DFT results

K2AuBr2Cl2 (Fmmm, No. 69); r2SCAN+rVV10; electrons per atom (filled shells, K 3p) 6.0; band centre from the valence band top (filled shells, K 3p) -13.18 eV; electrons per atom (filled shells, Au 5d) 9.4; band centre from the valence band top (filled shells, Au 5d) -3.87 eV; electrons per atom (filled shells, Br 4p) 5.5; band centre from the valence band top (filled shells, Br 4p) -2.49 eV
SrFeAl3 (Pm-3m, No. 221); DFT (r2SCAN); electrons per atom (filled shells, Fe 3d) 7.2; band centre from the Fermi level (filled shells, Fe 3d) -2.00 eV; electrons per atom (filled shells, Al 3p) 2.3; band centre from the Fermi level (filled shells, Al 3p) -2.72 eV
Hf3Fe2Ir (P4/mmm); DFT (r2SCAN); electrons per atom (filled shells, Hf 5d) 3.1; band centre from the Fermi level (filled shells, Hf 5d) -2.67 eV; electrons per atom (filled shells, Fe 3d) 6.9; band centre from the Fermi level (filled shells, Fe 3d) -1.63 eV; electrons per atom (filled shells, Ir 5d) 8.0; band centre from the Fermi level (filled shells, Ir 5d) -3.66 eV
C9H7Mo2N7O6 (P-1, No. 2); r2SCAN+rVV10; electrons per atom (filled shells, Mo 4d) 3.4; band centre from the valence band top (filled shells, Mo 4d) -4.78 eV; electrons per atom (filled shells, C 2p) 2.7; band centre from the valence band top (filled shells, C 2p) -4.93 eV; electrons per atom (filled shells, O 2p) 4.7; band centre from the valence band top (filled shells, O 2p) -3.23 eV
Rb2UPuSe6 (Fm-3m, No. 225); r2SCAN+rVV10; electrons per atom (filled shells, Rb 4p) 6.0; band centre from the Fermi level (filled shells, Rb 4p) -10.81 eV; electrons per atom (filled shells, U 6d) 2.9; electrons per atom (filled shells, U 5f) 2.9; band centre from the Fermi level (filled shells, U 5f) -1.64 eV; electrons per atom (filled shells, Pu 6d) 2.5
CsUO3Br (P2_1/m, No. 11); r2SCAN+rVV10; electrons per atom (filled shells, Cs 5p) 6.0; band centre from the valence band top (filled shells, Cs 5p) -6.46 eV; electrons per atom (filled shells, U 6d) 1.7; band centre from the valence band top (filled shells, U 6d) -3.32 eV; electrons per atom (filled shells, U 5f) 2.6; band centre from the valence band top (filled shells, U 5f) -1.94 eV
C6H5N2NaO6 (C2); r2SCAN+rVV10; electrons per atom (filled shells, C 2p) 2.5; band centre from the valence band top (filled shells, C 2p) -5.17 eV; electrons per atom (filled shells, O 2p) 4.5; band centre from the valence band top (filled shells, O 2p) -3.87 eV; electrons per atom (filled shells, N 2p) 1.8; band centre from the valence band top (filled shells, N 2p) -8.22 eV
BaRu3Sn6 (Cmcm); DFT (r2SCAN); electrons per atom (filled shells, Ba 5p) 6.0; band centre from the Fermi level (filled shells, Ba 5p) -13.93 eV; electrons per atom (filled shells, Ru 4d) 7.6; band centre from the Fermi level (filled shells, Ru 4d) -2.18 eV; electrons per atom (filled shells, Sn 5s) 1.5; band centre from the Fermi level (filled shells, Sn 5s) -7.31 eV
Sc5Mg3 (Cmmm, No. 65); DFT (r2SCAN); electrons per atom (filled shells, Sc 3d) 2.0; band centre from the Fermi level (filled shells, Sc 3d) -0.90 eV
YScNi2Zn (Imm2, No. 44); DFT (r2SCAN); electrons per atom (filled shells, Y 4d) 2.5; band centre from the Fermi level (filled shells, Y 4d) -2.32 eV; electrons per atom (filled shells, Sc 3d) 1.9; band centre from the Fermi level (filled shells, Sc 3d) -1.88 eV; electrons per atom (filled shells, Ni 3d) 8.9; band centre from the Fermi level (filled shells, Ni 3d) -2.08 eV
MgFePd2 (P4/mmm, No. 123); DFT (r2SCAN); electrons per atom (filled shells, Fe 3d) 6.5; band centre from the Fermi level (filled shells, Fe 3d) -3.79 eV; electrons per atom (filled shells, Pd 4d) 9.5; band centre from the Fermi level (filled shells, Pd 4d) -3.52 eV
La8Rh5Pd (I-4); DFT (r2SCAN); electrons per atom (filled shells, La 5d) 2.1; band centre from the Fermi level (filled shells, La 5d) -2.03 eV; electrons per atom (filled shells, La 4f) 0.2; band centre from the Fermi level (filled shells, La 4f) -1.95 eV; electrons per atom (filled shells, Rh 4d) 8.4; band centre from the Fermi level (filled shells, Rh 4d) -2.34 eV
Ti2V3Mo4 (P-3m1, No. 164); DFT (r2SCAN); electrons per atom (filled shells, Ti 3d) 2.9; band centre from the Fermi level (filled shells, Ti 3d) -1.58 eV; electrons per atom (filled shells, V 3d) 3.9; band centre from the Fermi level (filled shells, V 3d) -1.44 eV; electrons per atom (filled shells, Mo 4d) 5.4; band centre from the Fermi level (filled shells, Mo 4d) -2.02 eV
La4AgIn3 (P4/mmm); DFT (r2SCAN); electrons per atom (filled shells, In 5s) 1.2; band centre from the Fermi level (filled shells, In 5s) -5.28 eV; electrons per atom (filled shells, In 5p) 2.0; band centre from the Fermi level (filled shells, In 5p) -1.40 eV
ZrNbCu2Si4 (P4mm, No. 99); DFT (r2SCAN); electrons per atom (filled shells, Zr 4d) 3.4; band centre from the Fermi level (filled shells, Zr 4d) -2.46 eV; electrons per atom (filled shells, Nb 4d) 4.6; band centre from the Fermi level (filled shells, Nb 4d) -2.85 eV; electrons per atom (filled shells, Cu 3d) 9.7; band centre from the Fermi level (filled shells, Cu 3d) -3.86 eV
LiAcTh2N4 (Cmcm, No. 63); DFT (r2SCAN); electrons per atom (filled shells, Ac 6d) 1.4; band centre from the valence band top (filled shells, Ac 6d) -1.99 eV; electrons per atom (filled shells, Ac 5f) 0.4; band centre from the valence band top (filled shells, Ac 5f) -2.03 eV; electrons per atom (filled shells, Th 6d) 1.8; band centre from the valence band top (filled shells, Th 6d) -2.29 eV